potassium hydrogen sulfide (P2_1/m) by LDA (remark: doubtful: it relaxed to a cell whose proportions differ from the given one's by over 8%) => cell volume per atom 20.6 Å³/atom
AgCuAl4 (P4/mmm) by rev-vdW-DF2 => average DOS within approximately ±0.4 eV of the Fermi level 0.269 states/eV per atom